Formula & System & Method & Remark & a$_{iso}$(²⁷Al) [MHz] & Axial part b of the aluminum-27 hyperfine interaction (A∥ = A$_{iso}$ + 2b) [MHz] \\
\hline
w-aluminum nitride & Zn replacing Al complexed with the H interstitial ($\mathrm{Zn_{Al}}$–$\mathrm{H_{i}}$), charge -1, spin 1/2, about Cs symmetry, nucleus: Al with 4 N at 1.87 to 1.90 Å, 4.0 Å from the atom with the most spin & HSE06 & this charge is never the stable one; the isotropic part lacks core polarization & 27.7 & 2.41 \\
sapphire (alumina) & Cl replacing O complexed with F replacing O ($\mathrm{Cl_{O}}$–$\mathrm{F_{O}}$), charge -1, spin 1/2, about C1 symmetry, nucleus: Al with 1 F at 1.80 Å, 2 O at 1.87 to 1.94 Å and 1 Cl at 2.43 Å, part of the defect and with the most spin & DD-PBE0 on HSE06 geometries & this charge is never the stable one; the isotropic part lacks core polarization & 7.34 & 45.5 \\